Computed values

Crystal & Space group & System & Functional & Remark & Result \\
\hline
diamond cubic elemental silicon & Fd$\bar{3}$m, No. 227 & substitutional calcium, charge +1, 1 unpaired electron, Ca relaxed off the site, no free-carrier scattering, 1e20 defects/cm³ & r2SCAN + T-matrix and Boltzmann transport & this method missed its lab check on dopants that give free carriers; leaves out scattering by the defect's spin or reorientation; rough, as its spin state depends on the k-points; rough, as an atom is too loosely held to be harmonic; its structure depends on the supercell's size & lattice thermal conductivity at 300 K (free paths limited by boundaries to 20 nm) 11.7 W/(m K); lattice thermal conductivity at 300 K (free paths limited by boundaries to 100 nm) 19.9 W/(m K); lattice thermal conductivity at 300 K (free paths limited by boundaries to 1000 nm) 27.5 W/(m K) \\
polycrystalline hcp Ru interconnect line with a 1 nm nonconducting liner & - & trench twice as deep as wide, 295 K, diffuse walls, grains as long as the conductor is wide & PBEsol + a Boltzmann-Landauer line model & not checked against measurements; some of the line model's inputs missed their lab checks; the grain boundaries' resistance may not be converged & resistance per length (8 nm wide trench) 2620 Ω/μm; resistance per length (10 nm wide trench) 1270 Ω/μm; resistance per length (15 nm wide trench) 376 Ω/μm; resistance per length (20 nm wide trench) 169 Ω/μm; resistance per length (50 nm wide trench) 17.2 Ω/μm; resistance per length (12 nm wide trench) 722 Ω/μm \\
cubic columbium & Im$\bar{3}$m, No. 229 & Nb-site Hf at the energy barrier top for 1/2[1$\bar{1}$1] shear on (110) & r²SCAN & not checked against measurements & segregation energy (on the site nearest the fault plane, negative if bound) -0.188 eV; change in the fault energy per 1% of sites (estimated for a dilute random solution) -6.3 mJ/m² \\
clean Ir(111) & - & surface Ir atom (bonded to 9 Ir, and to Al of the adsorbate; level with the adsorbate-free surface's top heavy atom) beside intact adsorbed AlMeCl2, coverage 0.98 per nm² & r2SCAN ΔSCF on r2SCAN+rVV10 geometries & its lab check passed, but had no case like this & core-level Ir 4f7/2 binding energy (from the Fermi level, calibrated to one measured line) 60.30 eV; core-level Ir 4f7/2 binding-energy shift (relative to the substrate's own line) -0.51 eV; initial-state part of the Ir 4f7/2 shift (relative to the substrate's own line) -0.62 eV; final-state (screening) part of the Ir 4f7/2 shift (relative to the substrate's own line) 0.11 eV \\